Calculations on the ZnTe/Mg₀.₆₈₇₅Hg₀.₃₁₂₅Se interface, pseudomorphic on ZnTe(001) with HSE06+SOC yield a CBM of Mg0.6875Hg0.3125Se relative to ZnTe of -1.06 eV, a VBM of ZnTe relative to Mg0.6875Hg0.3125Se of 0.936 eV, a computed band gap of ZnTe of 1.99 eV and a computed band gap of Mg0.6875Hg0.3125Se of 1.86 eV.
With HSE06+SOC, we obtain for the CdSe/Mg₀.₁₂₅Zn₀.₈₇₅Te interface, pseudomorphic on ZnTe(001) a CBM of Mg0.125Zn0.875Te relative to CdSe of 1.37 eV, a VBM of CdSe relative to Mg0.125Zn0.875Te of -0.733 eV, a computed band gap of CdSe of 1.38 eV and a computed band gap of Mg0.125Zn0.875Te of 2.02 eV.
With HSE06+SOC, we obtain for the GaAs/Al₀.₁₂₅Ga₀.₈₇₅As₀.₇₅P₀.₂₅ interface, pseudomorphic on GaAs(001) a CBM of Al₀.₁₂₅Ga₀.₈₇₅As₀.₇₅P₀.₂₅ relative to GaAs of 0.201 eV, a VBM of GaAs relative to Al₀.₁₂₅Ga₀.₈₇₅As₀.₇₅P₀.₂₅ of 0.147 eV, a computed band gap of GaAs of 1.30 eV and a computed band gap of Al₀.₁₂₅Ga₀.₈₇₅As₀.₇₅P₀.₂₅ of 1.65 eV.
With HSE06+SOC, we obtain for the Ga₀.₈₇₅Al₀.₁₂₅As/Ga₀.₉₃₇₅In₀.₀₆₂₅As interface, pseudomorphic on In₀.₃₇₅Al₀.₆₂₅P(001) a CBM of Ga0.9375In0.0625As relative to Ga0.875Al0.125As of -0.144 eV, a VBM of Ga0.875Al0.125As relative to Ga0.9375In0.0625As of -0.106 eV, a computed band gap of Ga0.875Al0.125As of 1.47 eV and a computed band gap of Ga0.9375In0.0625As of 1.22 eV.
Calculations on the Ge/Mg₀.₆₂₅Hg₀.₃₇₅S interface, pseudomorphic on Ge(110) with HSE06+SOC (remark: this method failed a lab check: barrier for electrons) yield a CBM of Mg0.625Hg0.375S relative to Ge of -0.286 eV.
Calculations on the PbHfO₃/PbSnO₃ interface, pseudomorphic on PbSnO₃(001) with a dielectric-dependent hybrid+SOC (remark: this method failed a lab check: barrier for electrons) yield a CBM of PbSnO₃ relative to PbHfO₃ of -0.814 eV.
Calculations on the In₀.₅₆₂₅Al₀.₄₃₇₅As₀.₅P₀.₅/Ga₀.₀₆₂₅In₀.₉₃₇₅P interface, pseudomorphic on InP(110) with HSE06+SOC yield a CBM of Ga0.0625In0.9375P relative to In0.5625Al0.4375As0.5P0.5 of -0.304 eV, a VBM of In0.5625Al0.4375As0.5P0.5 relative to Ga0.0625In0.9375P of 0.101 eV, a computed band gap of In₀.₅₆₂₅Al₀.₄₃₇₅As₀.₅P₀.₅ of 1.55 eV and a computed band gap of Ga0.0625In0.9375P of 1.35 eV.
With HSE06+SOC, we obtain for AlAs0.6875P0.3125/AlAs on GaAs(001) a CBM of AlAs relative to AlAs₀.₆₈₇₅P₀.₃₁₂₅ of 0.147 eV, a VBM of AlAs₀.₆₈₇₅P₀.₃₁₂₅ relative to AlAs of -0.105 eV, a computed band gap of AlAs₀.₆₈₇₅P₀.₃₁₂₅ of 1.93 eV and a computed band gap of AlAs of 1.97 eV.
Calculations on the GaAs/Ga₀.₅In₀.₅P interface, pseudomorphic on GaAs(001) with HSE06+SOC yield a CBM of Ga0.5In0.5P relative to GaAs of 0.175 eV, a VBM of GaAs relative to Ga0.5In0.5P of 0.461 eV, a computed band gap of GaAs of 1.30 eV and a computed band gap of Ga0.5In0.5P of 1.94 eV. In experiments on the interface of GaAs with Ga0.5In0.5P, the conduction band offset is 80 meV (Ga0.5In0.5P's edge is the higher, composition x about 0.5, photoluminescence). In experiments on the interface of In0.5Ga0.5P with GaAs, the valence band offset is 0.24 eV (in size, capacitance profiling).
Calculations on the β-In₀.₂₅Al₀.₇₅GaO₃/β-Ga₁.₂₅Al₀.₇₅O₃ interface, pseudomorphic on β-Ga₂O₃(001) with a dielectric-dependent hybrid+SOC yield a CBM of β-Ga1.25Al0.75O3 relative to β-In0.25Al0.75GaO3 of 0.207 eV, a computed band gap of β-In0.25Al0.75GaO3 of 5.50 eV and a computed band gap of β-Ga1.25Al0.75O3 of 5.71 eV.
Calculations on the Ge0.21875Si0.78125/Sn0.09375Si0.90625 interface, pseudomorphic on Sn0.09375Si0.90625(001) with HSE06+SOC yield a CBM of Sn0.09375Si0.90625 relative to Ge0.21875Si0.78125 of 0.0108 eV, a VBM of Ge0.21875Si0.78125 relative to Sn0.09375Si0.90625 of -0.0463 eV and a computed band gap of Ge0.21875Si0.78125 of 0.888 eV.
Calculations on the Al₀.₆₈₇₅Ga₀.₃₁₂₅As₀.₅₆₂₅P₀.₄₃₇₅/AlP interface, pseudomorphic on GaP(110) with HSE06+SOC yield a CBM of AlP relative to Al₀.₆₈₇₅Ga₀.₃₁₂₅As₀.₅₆₂₅P₀.₄₃₇₅ of -0.127 eV, a VBM of Al₀.₆₈₇₅Ga₀.₃₁₂₅As₀.₅₆₂₅P₀.₄₃₇₅ relative to AlP of 0.672 eV, a computed band gap of Al₀.₆₈₇₅Ga₀.₃₁₂₅As₀.₅₆₂₅P₀.₄₃₇₅ of 1.65 eV and a computed band gap of AlP of 2.19 eV.
Calculations on the Cd₀.₅₆₂₅Zn₀.₄₃₇₅Se/Cd₀.₂₅Mg₀.₇₅S₀.₆₈₇₅Se₀.₃₁₂₅ interface, pseudomorphic on Zn₀.₃₇₅Cd₀.₆₂₅Se(001) with HSE06+SOC yield a CBM of Cd0.25Mg0.75S0.6875Se0.3125 relative to Cd0.5625Zn0.4375Se of 0.733 eV, a VBM of Cd0.5625Zn0.4375Se relative to Cd0.25Mg0.75S0.6875Se0.3125 of 0.784 eV, a computed band gap of Cd0.5625Zn0.4375Se of 1.67 eV and a computed band gap of Cd₀.₂₅Mg₀.₇₅S₀.₆₈₇₅Se₀.₃₁₂₅ of 3.18 eV.
With HSE06+SOC, we obtain for Ge/Si0.5Ge0.5 on Ge0.875Sn0.125(001) a CBM of Si₀.₅Ge₀.₅ relative to Ge of -0.311 eV, a VBM of Ge relative to Si₀.₅Ge₀.₅ of 0.241 eV, a computed band gap of Ge of 0.401 eV and a computed band gap of Si₀.₅Ge₀.₅ of 0.331 eV.
Calculations on the β-Ga1.75Al0.25O3/β-Ga2O3 interface, pseudomorphic on β-Ga1.75Al0.25O3(2̄01) with a dielectric-dependent hybrid+SOC yield a CBM of β-Ga2O3 relative to β-Ga1.75Al0.25O3 of -0.192 eV, a computed band gap of β-Ga1.75Al0.25O3 of 5.31 eV and a computed band gap of β-Ga₂O₃ of 5.12 eV.
Calculations on the MgSe/Cd₀.₅₆₂₅Zn₀.₄₃₇₅Se interface, pseudomorphic on GaSb(001) with HSE06+SOC yield a CBM of Cd0.5625Zn0.4375Se relative to MgSe of -1.05 eV, a VBM of MgSe relative to Cd0.5625Zn0.4375Se of -0.808 eV, a computed band gap of MgSe of 3.36 eV and a computed band gap of Cd0.5625Zn0.4375Se of 1.51 eV.
Calculations on the Ge/Ge₀.₈₄₃₇₅Si₀.₁₅₆₂₅ interface, pseudomorphic on Si₀.₃₁₂₅Ge₀.₆₈₇₅(001) with HSE06+SOC yield a CBM of Ge0.84375Si0.15625 relative to Ge of 0.0224 eV, a VBM of Ge relative to Ge0.84375Si0.15625 of 0.163 eV, a computed band gap of Ge of 0.699 eV and a computed band gap of Ge0.84375Si0.15625 of 0.884 eV.
Calculations on the GaSb₀.₁₈₇₅As₀.₈₁₂₅/Ga₀.₅In₀.₅As interface, pseudomorphic on InP(001) with HSE06+SOC yield a CBM of Ga0.5In0.5As relative to GaSb0.1875As0.8125 of -0.209 eV, a VBM of GaSb0.1875As0.8125 relative to Ga0.5In0.5As of 0.270 eV, a computed band gap of GaSb0.1875As0.8125 of 0.590 eV and a computed band gap of Ga0.5In0.5As of 0.652 eV.
With HSE06+SOC, we obtain for the GaSb/Al0.4375In0.5625As interface, pseudomorphic on Al0.4375In0.5625As(001) a CBM of Al0.4375In0.5625As relative to GaSb of -0.462 eV, a VBM of GaSb relative to Al0.4375In0.5625As of 1.09 eV, a computed band gap of GaSb of 0.661 eV and a computed band gap of Al0.4375In0.5625As of 1.29 eV.
With HSE06+SOC, we obtain for the In₀.₀₆₂₅Al₀.₁₂₅Ga₀.₈₁₂₅As₀.₃₁₂₅P₀.₆₈₇₅/Ga₀.₈₇₅In₀.₁₂₅P interface, pseudomorphic on Al₀.₁₂₅Ga₀.₈₇₅P(001) a CBM of Ga0.875In0.125P relative to In0.0625Al0.125Ga0.8125As0.3125P0.6875 of 0.0556 eV, a VBM of In0.0625Al0.125Ga0.8125As0.3125P0.6875 relative to Ga0.875In0.125P of 0.155 eV, a computed band gap of In₀.₀₆₂₅Al₀.₁₂₅Ga₀.₈₁₂₅As₀.₃₁₂₅P₀.₆₈₇₅ of 1.90 eV and a computed band gap of Ga0.875In0.125P of 2.11 eV.
With a dielectric-dependent hybrid+SOC, we obtain for SrSn0.75Ti0.25O3/SrZr0.25Ti0.75O3 on KNbO3(001) (remark: this method failed a lab check: barrier for electrons) a CBM of SrZr₀.₂₅Ti₀.₇₅O₃ relative to SrSn₀.₇₅Ti₀.₂₅O₃ of -0.994 eV.
With HSE06+SOC, we obtain for the Ge₀.₅₃₁₂₅Si₀.₄₆₈₇₅/Ge₀.₈₄₃₇₅Si₀.₁₅₆₂₅ interface, pseudomorphic on Si(001) a CBM of Ge0.84375Si0.15625 relative to Ge0.53125Si0.46875 of 0.125 eV, a VBM of Ge0.53125Si0.46875 relative to Ge0.84375Si0.15625 of -0.332 eV, a computed band gap of Ge0.53125Si0.46875 of 0.758 eV and a computed band gap of Ge0.84375Si0.15625 of 0.552 eV.
Calculations on the Cd₀.₃₁₂₅Zn₀.₆₈₇₅Se/Mg₀.₉₃₇₅Zn₀.₀₆₂₅Se interface, pseudomorphic on Zn₀.₇₅Cd₀.₂₅Se(001) with HSE06+SOC yield a CBM of Mg0.9375Zn0.0625Se relative to Cd0.3125Zn0.6875Se of 0.680 eV, a VBM of Cd0.3125Zn0.6875Se relative to Mg0.9375Zn0.0625Se of 0.818 eV, a computed band gap of Cd0.3125Zn0.6875Se of 1.91 eV and a computed band gap of Mg0.9375Zn0.0625Se of 3.41 eV.
With HSE06+SOC, we obtain for the Al₀.₆₈₇₅In₀.₃₁₂₅N/Ga₀.₂₅Al₀.₇₅N interface, pseudomorphic on GaN(0001) a CBM of Ga0.25Al0.75N relative to Al0.6875In0.3125N of 1.16 eV and a computed band gap of Ga0.25Al0.75N of 4.54 eV.